DFT results

Task: estimate the r²SCAN result for a silver interstitial (Agᵢ) in molybdenum monocarbide [P6̄m2, hexagonal] (remark: not checked against measurements; it pushes an atom of C off its site).
Answer: solution energy (against bulk Ag) 11.61 eV

Task: estimate the optB86b-vdW on r²SCAN geometries result for vanadium replacing aluminum in titanium trialuminide [I4/mmm, tetragonal] (lowest-energy inequivalent site, rich limits bounded by the elemental phases or spontaneous vacancy formation, competing compounds not considered) (remark: not checked against measurements).
Answer: solution energy (Ti-rich, V from bulk V) 0.31 eV and solution energy (Al-rich, V from bulk V) 0.84 eV

Task: estimate the PBEsol on r²SCAN geometries result for a silicon interstitial (Siᵢ) in N₂TaTi [I4₁/amd, tetragonal] (chemically ordered alloy) (remark: not checked against measurements; it pushes an atom of N off its site).
Answer: solution energy (against bulk Si) 8.49 eV

Task: estimate the PBEsol on rescaled r²SCAN geometries result for chlorine trapped by the nitrogen vacancy in N₃Nb₄ [I4/mmm, tetragonal] (symmetry-distinct N site of lowest energy, 6 Cl–Nb and 8 Cl–N contacts, vacancy creation included, Cl via conversion of HCl to H₂, elemental N reservoir) (remark: not checked against measurements).
Answer: solution energy (without zero-point energy) 5.12 eV and solution energy (with zero-point energy from r2SCAN) 5.13 eV

Task: estimate the r²SCAN result for interstitial Zr in amorphous NbN (initial guess: largest voids, structure relaxed, mean across sites) (remark: not checked against measurements; a learned potential made the glass; an estimate, as the glass settled further at some sites).
Answer: solution energy (against bulk Zr) -0.97 eV

Q: What does r²SCAN give for interstitial B in amorphous Ti₄₂C₁₇N₄₁ (initial guess: largest voids, structure relaxed, mean across sites) (remark: not checked against measurements; a learned potential made the glass)?
A: The solution energy (against bulk B) is -0.06 eV.

Q: What does RPBE on r²SCAN geometries give for interstitial Ti in ZrC [Fm-3m] (remark: not checked against measurements)?
A: The solution energy (against bulk Ti) is 6.11 eV.

Task: estimate the RPBE on r²SCAN geometries result for interstitial Sb in amorphous Ta₃₉Al₁₄N₄₇ (initial guess: largest voids, structure relaxed, mean across sites) (remark: not checked against measurements; a learned potential made the glass).
Answer: solution energy (against bulk Sb) 2.47 eV

Task: estimate the r²SCAN result for zirconium replacing aluminum (Zr_Al) in AlSc [Pm3̄m, cubic] (rich limits from the elemental reference phases or the onset of spontaneous vacancy formation, neglecting secondary compound phases) (remark: not checked against measurements).
Answer: solution energy (Sc-rich, Zr from bulk Zr) -0.32 eV and solution energy (Al-rich, Zr from bulk Zr) 0.67 eV

Q: What does RPBE on rescaled r²SCAN geometries give for a fluorine interstitial (Fᵢ) in molybdenum disilicide [I4/mmm, tetragonal] (preferred site, F chemical potential from F₂(g)) (remark: not checked against measurements)?
A: The solution energy (without zero-point energy) is 2.76 eV and the solution energy (with zero-point energy from r2SCAN) is 2.80 eV.

Q: What does RPBE on r²SCAN geometries give for beryllium replacing titanium (Be_Ti) in titanium disilicide [Cmcm, orthorhombic] (rich limits from the elemental reference phases or the onset of spontaneous vacancy formation, neglecting secondary compound phases) (remark: not checked against measurements)?
A: The solution energy (Ti-rich, Be from bulk Be) is 3.40 eV and the solution energy (Si-rich, Be from bulk Be) is 2.02 eV.

Q: What does r²SCAN+rVV10 give for one H2 molecule in amorphous GeSe (at one cell's lowest site, centred 3.35 Å from the nearest atom of the undisturbed glass, closest contact H to Se 3.09 Å) (remark: not checked against measurements; a learned potential made the glass)?
A: The solution energy (from the free gas, negative if bound) is -0.10 eV and the zero-point correction to the solution energy is 0.05 eV.

Q: What does PBEsol on rescaled r²SCAN geometries give for a boron interstitial (Bᵢ) in purple plague [Fm3̄m, cubic] (energetically preferred site, relative to α-B (rhombohedral)) (remark: not checked against measurements; the lowest interstitial has a host atom off its site, which may take a high barrier to reach)?
A: The solution energy (without zero-point energy) is 2.64 eV.

Q: What does PBEsol on r²SCAN geometries give for calcium replacing ruthenium (Ca_Ru) in RuTi [Pm3̄m, cubic] (remark: not checked against measurements; may not be converged with the cell's size)?
A: The solution energy (against bulk Ca and bulk Ru) is 4.53 eV.

Task: estimate the r²SCAN result for an iron interstitial (Feᵢ) in tantalum hemicarbide [P3̄m1, trigonal] (remark: not checked against measurements).
Answer: solution energy (against bulk Fe) 4.57 eV

Q: What does r²SCAN give for a substitutional manganese atom (Mn_Os) in osmium [P6₃/mmc, hexagonal] (remark: not checked against measurements)?
A: The solution energy (against bulk Mn) is 0.03 eV.

Q: What does r²SCAN give for interstitial Pd in amorphous Ta₇₅Si₂₅ (initial guess: largest voids, structure relaxed, mean across sites) (remark: not checked against measurements; a learned potential made the glass)?
A: The solution energy (against bulk Pd) is 0.66 eV.

Task: estimate the RPBE on r²SCAN geometries result for hafnium replacing cobalt (Hf_Co) in cobalt disilicide [Fm3̄m, cubic] (remark: not checked against measurements).
Answer: solution energy (against bulk Hf and bulk Co) 2.88 eV

Task: estimate the r²SCAN result for cadmium replacing molybdenum (Cd_Mo) in trimolybdenum silicide [Pm3̄n, cubic] (remark: not checked against measurements).
Answer: solution energy (against bulk Cd and bulk Mo) 3.43 eV

Q: What does PBE0-D3(BJ) on r²SCAN+rVV10 geometries give for one Xe atom in SiBCN glass (H atomic fraction 8%, model stoichiometry Si₂₈B₂₄N₅₄C₈H₁₀) (most favorable site in one cell, center to nearest glass atom 2.68 Å before insertion, shortest contact after insertion 2.74 Å for Xe–H) (remark: not checked against measurements; the glass is a bond-switching model; bonds of the glass change; counted from a lower form of the glass)?
A: The solution energy (from the free gas, negative if bound) is 0.08 eV.

Q: What does r²SCAN give for interstitial Pt in amorphous Ni₅₅W₄₅ (initial guess: largest voids, structure relaxed, mean across sites) (remark: not checked against measurements; a learned potential made the glass)?
A: The solution energy (against bulk Pt) is -0.68 eV.

Q: What does PBEsol on r²SCAN geometries give for Sb on O's site in IrO2 [P42/mnm] (rich limits set by the pure elements or spontaneous vacancies, ignoring other compounds) (remark: not checked against measurements)?
A: The solution energy (Ir-rich, Sb from bulk Sb) is 6.08 eV and the solution energy (O-rich, Sb from bulk Sb) is 7.40 eV.

Task: estimate the r²SCAN result for interstitial Zn in amorphous Ti₃₅Al₁₅N₅₀ (initial guess: largest voids, structure relaxed, mean across sites) (remark: not checked against measurements; a learned potential made the glass).
Answer: solution energy (against bulk Zn) 1.40 eV

Task: estimate the PBEsol on r²SCAN geometries result for interstitial Ga in Ti2N [P42/mnm] (remark: not checked against measurements).
Answer: solution energy (against bulk Ga) 3.74 eV

Task: estimate the DD-PBE0 on r²SCAN geometries result for amorphous SiO₂ (densified) containing one interstitial Ga atom (q = +3, midgap Fermi level, mean over the most stable site in each supercell) (remark: not checked against measurements; the glass is a bond-switching model).
Answer: solution energy (against a free Ga atom) 1.30 eV

Q: What does optB86b-vdW on r²SCAN geometries give for iron replacing tantalum (Fe_Ta) in N₆Ta₅ [P6₃/mcm, hexagonal] (most stable of the symmetry-inequivalent sites) (remark: not checked against measurements)?
A: The solution energy (against bulk Fe and bulk Ta) is 1.75 eV.